{"formula": "a single Ga adatom on Si(100)-(2×1), with one H on each dimer atom", "xc": "rev-vdW-DF2", "remark": "the same calculation in r2SCAN+rVV10 missed its lab check on barriers", "minimum activation energy for surface diffusion by hopping [eV]": 0.121, "hopping diffusion barrier along the second easiest direction [eV]": 0.271}
{"formula": "adsorbed Ag monomer on compressively strained Mo(110) (3%, biaxial)", "xc": "r²SCAN+rVV10", "remark": "not checked against measurements", "minimum activation energy for surface diffusion by hopping [eV]": 0.175}
{"formula": "isolated Y adatom on NH-terminated TiN(111) (1 ML NH on the sites of the next N layer)", "xc": "rev-vdW-DF2", "remark": "the same calculation in r2SCAN+rVV10 missed its lab check on barriers; it has partly or wholly broken a bond of the surface; an idealized termination", "minimum activation energy for surface diffusion by hopping [eV]": 1.318}
{"formula": "Nb/Ag(111) (single adatom)", "xc": "r²SCAN+rVV10", "remark": "this method missed its lab check on barriers", "minimum activation energy for surface diffusion by hopping [eV]": 0.019}